Relaxed structures from a DFT study of gaseous MoCl(NCMe)2; name: bis(acetonitrile)chloromolybdenum

They can include metastable forms and fragments. An ion may have rearranged or come apart. Learned potentials proposed many of the starting structures.

The neutral form of MoCl(NCMe)2 (4 C, 1 Cl, 6 H, 1 Mo and 2 N atoms, doublet), relaxed in ωB97X-D3(BJ):
14
pbc="F F F"
Mo -0.191 -0.788 1.579
Cl -0.969 -2.905 1.852
C 2.078 -0.392 -0.881
C 1.414 -0.499 0.443
N 1.742 -0.396 1.649
H 1.541 0.334 -1.508
H 3.131 -0.091 -0.777
H 2.022 -1.366 -1.39
C -1.909 1.104 -0.618
C -1.328 0.533 0.624
N -1.369 0.772 1.854
H -2.585 0.362 -1.071
H -2.466 2.03 -0.41
H -1.11 1.303 -1.346

The cation of MoCl(NCMe)2 (4 C, 1 Cl, 6 H, 1 Mo and 2 N atoms, charge +1, quintet), relaxed in ωB97X-D3(BJ):
14
pbc="F F F"
Mo -1.545 -1.426 0.641
Cl -2.3 -3.466 1.298
C 3.046 -1.984 -0.061
C 1.628 -1.711 0.13
N 0.509 -1.509 0.285
H 3.453 -1.304 -0.823
H 3.575 -1.835 0.892
H 3.17 -3.027 -0.39
C -1.988 3.188 -0.437
C -1.791 1.78 -0.119
N -1.642 0.669 0.132
H -1.932 3.329 -1.526
H -2.976 3.507 -0.075
H -1.206 3.787 0.054

The anion of MoCl(NCMe)2 (4 C, 1 Cl, 6 H, 1 Mo and 2 N atoms, charge -1, singlet), relaxed in ωB97X-D3(BJ):
14
pbc="F F F"
Mo -0.189 -0.792 1.621
Cl -0.927 -2.902 2.379
C 1.986 -0.31 -0.917
C 1.329 -0.612 0.394
N 1.78 -0.622 1.59
H 1.452 0.509 -1.426
H 3.047 -0.03 -0.791
H 1.921 -1.191 -1.575
C -1.791 1.106 -0.667
C -1.346 0.391 0.571
N -1.553 0.626 1.81
H -2.457 0.45 -1.25
H -2.327 2.042 -0.43
H -0.925 1.333 -1.308
